Calculations on Cs2LiNp2S6 (No. 12) with r2SCAN+rVV10 yield an absolute value of the nuclear quadrupole coupling constant of lithium of 0.033 MHz and a highest zero-field quadrupole resonance frequency of the Li nuclei of 0.017 MHz.
Calculations on Li2Ca2Ta3O10 (No. 139) with r²SCAN yield a 450 nm reflectance of 8 %, a 550 nm reflectance of 7 %, a 633 nm reflectance of 4 % and a 650 nm reflectance of 4 %.